{"formula": "L12 Pd₃V", "case": "[111] axis strained uniaxially by +2.25%", "xc": "MEAM (force field)", "remark": "not the ground state", "lowest optical phonon frequency at Γ (imaginary shown as negative) [cm⁻¹]": 136.1}
{"formula": "L12 Ni₃Si", "case": "+4.5% [110]/[001] shear strain", "xc": "BEEF-vdW", "lowest optical phonon frequency at Γ (imaginary shown as negative) [cm⁻¹]": 179.1}